First-principles data

At the rVV10 level, an indium-on-hafnium substitution in SnZr2HfSe8 (space group #164) (substituted fraction x = 1/4) shows a substitutional energy of 3.41 eV.